DFT results

## Mg4ZnCd3In4 [#215]
PET-OMat-S (machine-learned potential) results
average volume per atom: 25 Å^3/atom